Simulation summary

OsNb₂B₂ in P4/mnc, crystal structure from r2SCAN by HSE06 + Boltzmann transport with a constant relaxation time (remark: the same calculation in r2SCAN missed its lab check on Hall coefficients for a constant mean free path) -> ordinary low-field Hall coefficient R_H for B ∥ a at 295 K (negative for electrons) 4.83 ×10⁻¹⁰ m³/C, ordinary Hall coefficient R_0 in the low-field limit (T = 295 K, H ∥ c, negative for electrons) -7.41 ×10⁻¹⁰ m³/C, orientationally averaged weak-field ordinary Hall coefficient at 295 K 0.750 ×10⁻¹⁰ m³/C
Sn₂Ni₂La in I4/mmm, crystal structure from r2SCAN by HSE06 + Boltzmann transport with a constant relaxation time (remark: the same calculation in r2SCAN missed its lab check on Hall coefficients for a constant mean free path) -> ordinary low-field Hall coefficient R_H for B ∥ a at 295 K (negative for electrons) 2.65 ×10⁻¹⁰ m³/C, ordinary Hall coefficient R_0 in the low-field limit (T = 295 K, H ∥ c, negative for electrons) -1.08 ×10⁻¹⁰ m³/C, orientationally averaged weak-field ordinary Hall coefficient at 295 K 1.41 ×10⁻¹⁰ m³/C
ReNbSi in Ima2, at the r2SCAN equilibrium geometry, lattice constants ordered c < a < b by r2SCAN + Boltzmann transport with a constant relaxation time (remark: this method missed its lab check on Hall coefficients for a constant mean free path; the mean Hall coefficient's sign depends on the scattering that is assumed) -> ordinary low-field Hall coefficient R_H for B ∥ a at 295 K (negative for electrons) 12.4 ×10⁻¹⁰ m³/C, ordinary Hall effect (OHE) coefficient in a weak b-axis magnetic field at 295 K (negative for electrons) -14.2 ×10⁻¹⁰ m³/C, ordinary Hall coefficient R_0 in the low-field limit (T = 295 K, H ∥ c, negative for electrons) -1.07 ×10⁻¹⁰ m³/C, orientationally averaged weak-field ordinary Hall coefficient at 295 K -0.976 ×10⁻¹⁰ m³/C
dinickel boride in I4/mcm, crystal structure from r2SCAN by HSE06 + Boltzmann transport with a constant mean free path (remark: the same calculation in r2SCAN missed its lab check) -> ordinary low-field Hall coefficient R_H for B ∥ a at 295 K (negative for electrons) 0.661 ×10⁻¹⁰ m³/C, ordinary Hall coefficient R_0 in the low-field limit (T = 295 K, H ∥ c, negative for electrons) -0.420 ×10⁻¹⁰ m³/C, orientationally averaged weak-field ordinary Hall coefficient at 295 K 0.301 ×10⁻¹⁰ m³/C
CuZrSiAs in P4/nmm, crystal structure from r2SCAN by PBEsol + Boltzmann transport with a constant relaxation time (remark: the same calculation in r2SCAN missed its lab check on Hall coefficients for a constant mean free path; a component's sign depends on the scattering that is assumed; so anisotropic that a polycrystal's value can lie far from the mean) -> ordinary low-field Hall coefficient R_H for B ∥ a at 295 K (negative for electrons) -5.90 ×10⁻¹⁰ m³/C, ordinary Hall coefficient R_0 in the low-field limit (T = 295 K, H ∥ c, negative for electrons) 3.77 ×10⁻¹⁰ m³/C, orientationally averaged weak-field ordinary Hall coefficient at 295 K -2.67 ×10⁻¹⁰ m³/C
Sn₂Au₇Cs₄ in R3̄m, crystal structure from r2SCAN by LAK + Boltzmann transport with a constant relaxation time (remark: the same calculation in r2SCAN missed its lab check on Hall coefficients for a constant mean free path; a component's sign depends on the scattering that is assumed) -> ordinary low-field Hall coefficient R_H for B ∥ a at 295 K (negative for electrons) -1.78 ×10⁻¹⁰ m³/C, ordinary Hall coefficient R_0 in the low-field limit (T = 295 K, H ∥ c, negative for electrons) -28.6 ×10⁻¹⁰ m³/C, orientationally averaged weak-field ordinary Hall coefficient at 295 K -10.7 ×10⁻¹⁰ m³/C
Pb₂Mg₂Ba in P4/nmm, crystal structure from r2SCAN by r2SCAN+SOC + Boltzmann transport with a constant relaxation time (remark: the same calculation in r2SCAN missed its lab check on Hall coefficients for a constant mean free path; the mean Hall coefficient's sign depends on the scattering that is assumed; so anisotropic that a polycrystal's value can lie far from the mean) -> ordinary low-field Hall coefficient R_H for B ∥ a at 295 K (negative for electrons) -24.3 ×10⁻¹⁰ m³/C, ordinary Hall coefficient R_0 in the low-field limit (T = 295 K, H ∥ c, negative for electrons) 0.299 ×10⁻¹⁰ m³/C, orientationally averaged weak-field ordinary Hall coefficient at 295 K -16.1 ×10⁻¹⁰ m³/C
Zn₄Pd₁₃La₆ in Im3̄m, crystal structure from r2SCAN by LAK + Boltzmann transport with a constant mean free path (remark: the same calculation in r2SCAN missed its lab check) -> ordinary R_H (295 K, B → 0) 1.53 ×10⁻¹⁰ m³/C